Simulation summary

Ge<sub>4</sub>Se<sub>3</sub>S (P-1), B on the Se site (B<sub>Se</sub>), ordered alloy, Wyckoff position 2i, coordinated by 3 Ge at an average distance of 2.56 Å | DD-RSH-CAM (remark: this charge state isn't settled) | nearest-neighbor B-Ge distance (charge state -3) 2.11 Å | displacement of B from the lattice site in charge state -3 0.22 Å